DFT results

Compound	Symmetry	Case	Functional	DOS within ~0.2 eV of E$_{F}$ [states/eV per atom]
AlB2-type HfB2	P6/mmm	-1.6% uniaxial strain along [0001]	LDA (VWN)	0.105
HgBe$_{2}$P$_{2}$	P$\bar{3}$m1	-	r2SCAN meta-GGA	0.206